According to scalar-relativistic CCSD(T), the isolated neutral P–Tl diatomic system (collision: head-on, energy: CM frame, electronic state: lowest found) (remark: not checked against measurements) has a distance of closest approach (at 300 eV) of 0.841 Å and a distance of closest approach (at 1000 eV) of 0.599 Å.

According to scalar-relativistic CCSD(T), an isolated pair of neutral As and Se atoms (lowest electronic state found, head-on collision, by centre-of-mass energy) (remark: not checked against measurements) has a distance of closest approach (at 1 eV) of 1.715 Å, a distance of closest approach (at 3 eV) of 1.653 Å, a distance of closest approach (at 10 eV) of 1.514 Å, a distance of closest approach (at 30 eV) of 1.316 Å, a distance of closest approach (at 100 eV) of 1.049 Å and a distance of closest approach (at 300 eV) of 0.816 Å.